ordered V₇Se₁.₅S₁₆.₅ in P1, no. 1 was studied in r2SCAN+rVV10 (remark: the magnetic order is undecided), where its largest atomic moment equals 0.92 μB, its magnetisation equals 0.00 T and its lead of parallel spins over the best other order equals -1 meV per magnetic atom.